Computed values

amorphous oxide of In and Ga in the atomic ratio 1:2, Ga atom (bonded to 4 O; 3.63 Å from the defect) at an O vacancy holding one H (charge +1; as H on metal; the missing O was bonded to 2 Ga; nearest metals Ga at 1.8 Å, Ga at 2.0 Å, Ga at 2.7 Å, In at 3.3 Å and In at 3.6 Å) by r²SCAN (remark: not checked against measurements; a learned potential made the glass; without the cell's charged background, about 0.2 eV higher per unit of positive charge; with the core hole its sign may differ) → initial-state Ga 1s binding energy relative to the average for gallium in the defect-free film 0.47 eV, Ga 1s BE shift (initial state only, same atom, defective minus pristine) 0.12 eV